Crystal	Space group	Theory	Result
MnNiP	P4/nmm	PBEsol+DMFT	maximum PM-phase persistent d-shell moment 2.191 Bohr magnetons; maximum short-time (τ = 0) d-shell moment 2.721 Bohr magnetons
PtMo2Se2Te4	P-6m2	PBEsol+DMFT	maximum PM-phase persistent d-shell moment 0.000 Bohr magnetons; maximum short-time (τ = 0) d-shell moment 1.789 Bohr magnetons; quasiparticle mass renormalization 1.013